First-principles data

Crystal; Symmetry; Theory; Bulk modulus [GPa]; experiment
SnCu8Mg3; R3m; r2SCAN; 110; -
MnV2N3; Cmcm; r2SCAN; 281; -
Ni7VO8; Fm-3m; r²SCAN+U; 209; -
Re2OsC; P-6m2; PBEsol; 427; -
MgPb3Se2S2; I4/mmm; r2SCAN; 57; -
Fe4PbSr6O10Br4Cl2; Pmm2; r²SCAN+U; 45; -
CeMo2O8 (cerium(IV) molybdate); P-3m1; r²SCAN+rVV10; 40; -
LiPdH; P4/mmm; r2SCAN; 89; -
Mn3Ag4O8; R32; r²SCAN+U; 121; -
carobbiite (potassium fluoride); -; r2SCAN; 35; bulk modulus 29.3 GPa (NaCl type, mean cation polyhedral modulus, equals crystal's by symmetry)
HfP (hafnium phosphide); P-6m2; PBEsol; 147; -
Pt2PdCuO4; P2/m; r²SCAN+U; 185; -
Al3CuCo; P3m1; r2SCAN; 136; -
SnZnCu4; F-43m; r2SCAN; 125; -
GaVO4 (gallium vanadate); Pc; r2SCAN; 6; -
Si2OS3; R-3; r²SCAN+rVV10; 27; -